First-principles data

Within HSE06-D3(BJ)//r²SCAN+rVV10 with a ωB97M-V cluster correction, the reaction O-Pd(acac)* + HCOOH → O-Pd(O2CH)* + Hacac (co-reactant's ligand exchange; following O-H* + Pd(acac)2 → O-Pd(acac)* + Hacac; the grafted Pd is bonded to one O and one OH of the surface) on α-cristobalite SiO₂(101) with a single-silanol density of 4.9 nm⁻² (periodic cell with a 1.63 nm² cross section) (remark: r2SCAN+rVV10 missed its lab check on barriers) is found to have a ΔE‡ relative to the adsorbed reactants of 1.35 eV, a transition-state energy relative to the separated reactants of 0.51 eV and a transition-state energy relative to the adsorbed products of 0.03 eV.
A C atom (bonded to 3 H and N; 1.5 Å above the adsorbate-free surface's top heavy atom; one of 2 alike) of intact adsorbed Hf(NEtMe)4 on pristine bixbyite-type In₂O₃(111) (coverage 0.56 × 10¹⁴ cm⁻²) was studied in r²SCAN ΔSCF on r²SCAN+rVV10 geometries (remark: its lab check passed, but had no case like this), where its C 1s BE (vs. E_vac of the adsorbate-free surface, one-point calibration to experiment) equals 290.97 eV.
The 36 Ga atoms in amorphous In-Ga-Zn oxide (In:Ga:Zn = 2:3:1) (defect-free, quenched sample 5) was studied in r2SCAN (remark: not checked against measurements; a learned potential made the glass), where its initial-state Ga 1s XPS shift (std. dev. over atoms) equals 0.23 eV, its initial-state min(EB) − ⟨EB⟩ for Ga 1s equals -0.62 eV and its maximum initial-state Ga 1s CLS (site BE minus the atoms' mean BE) equals 0.49 eV.
Within rev-vdW-DF2, Rh(CH3C(O)CHC(CH2)O)(CO)2 adsorbed on Rh(100) (remark: this method missed its lab check) is found to have a formation energy (reference phases: Rh(s), CH₄(g), H₂O(g), H₂(g)) of 6.02 eV.